Task: estimate the DFT-PBEsol result for a single Zr adatom at an A step (with a square microfacet) of Ag(111) (remark: the same calculation in r2SCAN+rVV10 missed its lab check on metal adatoms; the adatom is metastable, as it's lower once it enters or rearranges the surface; functionals disagree on its spin).
Answer: adsorption energy at the step's foot, from the free atom (negative if bound) -4.913 eV